Computed values

| formula | symmetry | system | theory | remark | result |
|---|---|---|---|---|---|
| Y6CoSn2 | P31m | Cd substituting for Sn, 1 in 6 | HSE12s | - | density of states within about 0.4 eV of the Fermi level 0.875 states/eV per atom |
| SrCu2O3 | Cmmm | - | LDA | - | density of states within about 0.4 eV of the Fermi level 0.305 states/eV per atom |
| Al3AsN2 | I-4m2 | Se_As, 20% Se-doped, at a (001) biaxial strain of -0.75% (ordered structure's axes) | HISS | - | density of states within about 0.4 eV of the Fermi level 0.090 states/eV per atom |
| Fe5CoGe6 | P2/m | Si substituting for Ge (next to 2 Co and 4 Fe), 1 in 12 | BEEF-vdW | - | density of states within about 0.4 eV of the Fermi level 0.757 states/eV per atom; spin polarisation near the Fermi level -41.20 %; net spin moment of the cell 13.04 μB; largest spin moment on one atom 1.621 μB |
| Al3GaLa | I4mm | neutral Va_Al (4-fold site), supercell size: 45 atoms | HSE | - | density of states within about 0.4 eV of the Fermi level 0.399 states/eV per atom |
| Cu2Ga3La | P6/mmm | Sn_Ga, 1 out of 18 | HSE | - | density of states within about 0.4 eV of the Fermi level 0.272 states/eV per atom |
| AlO6Sr2Zr | Fm-3m | - | LDA | - | density of states within about 0.4 eV of the Fermi level 0.488 states/eV per atom |
| GeNiY | Pnma | La_Y, 1 out of 8 | AM05 | - | density of states within about 0.4 eV of the Fermi level 0.612 states/eV per atom |
| PtTe2 | P-3m1 | Ca_Pt, 1 out of 18 | LDA | - | density of states within about 0.4 eV of the Fermi level 0.392 states/eV per atom |
| Ag2Al3Ca2 | C2/m | Cd_Ag, 1 out of 12 | HSE | - | density of states within about 0.4 eV of the Fermi level 0.364 states/eV per atom |
| Sb3Sn | R-3m | Si_Sb, 1 out of 24 | GGA-PBEsol | - | density of states within about 0.4 eV of the Fermi level 0.403 states/eV per atom |
| Pd2PtSn3Y3 | P31m | neutral Pt_Pd, supercell size: 27 atoms | GGA-PBEsol | - | density of states within about 0.4 eV of the Fermi level 0.372 states/eV per atom |
| Cu5Zn6 | Immm | - | SG4 | - | density of states within about 0.4 eV of the Fermi level 0.288 states/eV per atom |
| MgAu4Zn2Al | R-3m | Ge substituting for Al, 1 in 4 | r2SCAN+rVV10 | - | density of states within about 0.4 eV of the Fermi level 0.246 states/eV per atom |
| La3Sc2Ge3 | P63/mcm | neutral N interstitial, 32-atom cell | GGA-PBEsol | - | density of states within about 0.4 eV of the Fermi level 0.955 states/eV per atom |
| Ir3S8 | R-3 | As_S (3-fold site), 1 out of 24 | HISS | doubtful: the cell isn't fully relaxed | density of states within about 0.4 eV of the Fermi level 0.013 states/eV per atom |